DFT results

SiCl<sub>3</sub>I* → SiCl<sub>2</sub>I* + Cl* step on the Ni-terminated δ-Ni<sub>2</sub>Si(100) slab (axes b < a < c)
functional: rev-vdW-DF2
remark: not checked against measurements; a bond is so stretched that an adsorbate may be little more than its pieces
reaction energy (each species adsorbed separately): -1.51 eV